DFT results

Q: What does r²SCAN give for BaIr₂O₆ (R3, no. 146)?
A: The nearest-neighbour bond length d(Ir–O) is 1.91 Å and the nearest-neighbour bond length d(Ba–O) is 2.60 Å.